DFT results

Task: estimate the MS1 result for LaOs₂GaCuC (space group P4mm) (remark: doubtful: it includes the strain energy of another functional's geometry).
Answer: mixing energy relative to LaOs₂Ga₂C and LaOs₂Cu₂C in the P4/mmm structure -79.67 meV atom⁻¹